Calculated properties

| Formula | Space group | Method | Result |
|---|---|---|---|
| MnIr4Al3 | I4/mmm | r2SCAN meta-GGA | bulk modulus K 243 GPa |
| GaAlCrF6 | C2 | r²SCAN+U | elastic constant C11 67.7 GPa; elastic constant C12 41.3 GPa; elastic constant C13 20.0 GPa; elastic constant C22 78.7 GPa; elastic constant C23 19.1 GPa; elastic constant C33 29.6 GPa |
| Rb4KPd3F12 | Im-3m | r2SCAN meta-GGA | electronic DOS at the Fermi energy 0.34 per eV per atom |
| Tl2BaCaI6 | R3 | r²SCAN+rVV10 | distance between the nearest calcium and iodine atoms 3.11 Å; distance between the nearest barium and iodine atoms 3.39 Å; distance between the nearest thallium and iodine atoms 3.44 Å |